DFT results

| compound | symmetry | theory | formation energy from the elements [eV per atom] |
|---|---|---|---|
| ZrSi$_{5}$C$_{2}$Ge$_{4}$ | Cm | PET-OMat-S (machine-learned potential) | 0.13 |